| Formula | System | Theory | Remark | Result |
|---|---|---|---|---|
| clean (001) surface of C54-TiSi₂ | reaction HfCl4 → HfCl3* + Cl* at a full inhibitor layer of (dimethylamino)trimethylsilane (bound by SiMe3(NMe2) → SiC3H9* + C2H6N*; 1.3 per nm²), 1.57 nm² slab cell, gas phase at 10 Pa | transition-state theory on optB88-vdW//r2SCAN+rVV10 | not checked against measurements; from a constrained structure, not a true saddle; the inhibitors move aside, over an unknown barrier; the slab has a lower form; the top may be a constrained point on the way into the layer; with estimated vibrations | log10 of the surface reaction rate constant relative to the adsorbed state, k in s⁻¹, T = 250 °C 10.3 |
| amorphous Ta₂O₅ surface bearing 4.7 OH groups per nm² | reaction MoCl5 → MoCl4* + Cl* at a full inhibitor layer of butylphosphonic acid (bound by BuPO3H2 + OH* → PC4H10O3* + H2O; 4.7 per nm²), 1.27 nm² slab cell, gas phase at 10 Pa | transition-state theory on optB88-vdW//r2SCAN+rVV10 | not checked against measurements; from a constrained structure, not a true saddle; one patch of a glass that a learned potential made; the slab has a lower form; with estimated vibrations | log10 of the surface reaction rate constant relative to the adsorbed state, k in s⁻¹, T = 400 °C -29.2 |
| amorphous Al₂O₃ surface bearing 7.2 OH groups per nm² | reaction [C2F3O2]* + MoO2Cl2 → Cl* + [C2F3O2]MoO2Cl* at a full inhibitor layer of CF3COOH (bound by CF3COOH + OH* → C2O2F3* + H2O; 3.6 per nm²), 1.11 nm² slab cell, gas phase at 10 Pa | transition-state theory on rev-vdW-DF2//r2SCAN+rVV10 | not checked against measurements; one patch of a glass that a learned potential made; the slab has a lower form; with estimated vibrations | log10 of the surface reaction rate constant relative to the adsorbed state, k in s⁻¹, T = 400 °C 2.8 |
| bare TiN(100) | reaction [C2H3O2]* + Mo(cht)(CO)3 → [C2H3O2]Mo(cht)(CO)2* + CO (Mo(cht)(CO)3 = tricarbonyl(cycloheptatriene)molybdenum) at a full inhibitor layer of acetic acid (bound by AcOH → C2H3O2* + ½ H2; 5.6 per nm²), 1.78 nm² cell, gas at 10 Pa | transition-state theory on optB88-vdW//r2SCAN+rVV10 | not checked against measurements; from a constrained structure, not a true saddle; with estimated vibrations | log10 of the surface reaction rate constant relative to the adsorbed state, k in s⁻¹, T = 250 °C -32.2 |
| amorphous SiO₂ surface bearing 4.1 OH groups per nm² | reaction AlMe3 → AlC2H6* + CH3* (AlMe3 = trimethylaluminium), 1.45 nm² slab cell, gas phase at 10 Pa | transition-state theory on rev-vdW-DF2//r2SCAN+rVV10 | this method missed its lab check on sticking probabilities; one patch of a glass that a learned potential made; the slab has a lower form; with estimated vibrations | log10 of the surface reaction rate constant relative to the adsorbed state, k in s⁻¹, T = 250 °C -12.7 |
| non-crystalline Si₃N₄ with 4.3 surface NH₂ and 4.3 surface NH per square nanometer | reaction N-[C2H6ClSi]* + MoCl5 → N-MoCl4* + [C2H6ClSi]Cl at a full inhibitor layer of dichlorodimethylsilane (bound by SiMe2Cl2 + H* → SiC2H6Cl* + HCl; 2.6 per nm²), 1.16 nm² slab cell, gas phase at 10 Pa | transition-state theory on optB88-vdW//r2SCAN+rVV10 | not checked against measurements; from a constrained structure, not a true saddle; its edge-sharing tetrahedra may be unusually reactive; its electronic state is in doubt; one patch of a glass that a learned potential made; the slab has a lower form; with estimated vibrations | log10 of the surface reaction rate constant relative to the adsorbed state, k in s⁻¹, T = 400 °C -17.0 |
| Mo (110), bare | reaction MoO2Cl2 → MoO2Cl* + Cl* at a full inhibitor layer of butanal (bound by butanal → C4H7O* + ½ H2; 5.9 per nm²), less one molecule per cell,, 1.54 nm² slab cell, gas phase at 10 Pa | transition-state theory on optB88-vdW//r2SCAN+rVV10 | not checked against measurements; from a constrained structure, not a true saddle; the adsorbed precursor is ionized, so this holds only at about one per cell; the top may be a constrained point on the way into the layer; with estimated vibrations | log10 of the surface reaction rate constant relative to the adsorbed state, k in s⁻¹, T = 400 °C 11.5 |
| amorphous HfO₂ surface bearing 6.7 OH groups per nm² | reaction [C4H9S]* + Hf(NMe2)4 → NMe2* + [C4H9S]Hf(NMe2)3 (Hf(NMe2)4 = tetrakis(dimethylamido)hafnium) at a full inhibitor layer of butanethiol (bound by BuSH + OH* → C4H9S* + H2O; 3.3 per nm²), 1.19 nm² slab cell, gas phase at 10 Pa | transition-state theory on ωB97M-V//r2SCAN+rVV10 | not checked against measurements; from a constrained structure, not a true saddle; one patch of a glass that a learned potential made; with estimated vibrations | log10 of the surface reaction rate constant relative to the adsorbed state, k in s⁻¹, T = 250 °C -0.6 |
| W (110), bare | reaction MoCp2H2 → MoH(C5H5)2* + H* (MoCp2H2 = bis(cyclopentadienyl)dihydridomolybdenum) at a full inhibitor layer of acetylacetone (enol) (bound by Hacac → C5H7O2* + ½ H2; 2.7 per nm²), 1.48 nm² slab cell, gas phase at 10 Pa | transition-state theory on optB88-vdW//r2SCAN+rVV10 | not checked against measurements; a higher saddle may lie on the way; from a constrained structure, not a true saddle; other bonds change too; the inhibitors move aside, over an unknown barrier; the top may be a constrained point on the way into the layer; with estimated vibrations | log10 of the surface reaction rate constant relative to the adsorbed state, k in s⁻¹, T = 250 °C -17.9 |
| Cu₂O(100) with a bridging OH density of 5.6 nm⁻², as a model of the native oxide on Cu | reaction RuCp2 → Ru(C5H5)* + C5H5* (RuCp2 = bis(cyclopentadienyl)ruthenium), 1.43 nm² slab cell, gas phase at 10 Pa | transition-state theory on rev-vdW-DF2//r2SCAN+rVV10 | this method missed its lab check on sticking probabilities; with estimated vibrations | log10 of the surface reaction rate constant relative to the adsorbed state, k in s⁻¹, T = 250 °C -12.6 |
| Ru (0001), bare | reaction [C2H5S]* + HfCp(NMe2)3 → NMe2* + [C2H5S]Hf(C5H5)(NMe2)2 (HfCp(NMe2)3 = (cyclopentadienyl)tris(dimethylamido)hafnium) at a full inhibitor layer of diethyl sulfide (bound by Et2S → C2H5S* + C2H5*; 2.5 per nm²), 1.57 nm² slab cell, gas phase at 10 Pa | transition-state theory on optB88-vdW//r2SCAN+rVV10 | not checked against measurements; with estimated vibrations | log10 of the surface reaction rate constant relative to the adsorbed state, k in s⁻¹, T = 250 °C -18.7 |
| Cu (111), bare | reaction HfCp2Me2 → Hf(C5H5)Me2* + C5H5* (HfCp2Me2 = bis(cyclopentadienyl)dimethylhafnium), 0.88 nm² slab cell, gas phase at 10 Pa | transition-state theory on optB88-vdW//r2SCAN+rVV10 | r2SCAN+rVV10 missed its lab check on sticking probabilities; crowded by its periodic images; with estimated vibrations | log10 of the surface reaction rate constant relative to the adsorbed state, k in s⁻¹, T = 250 °C -2.1 |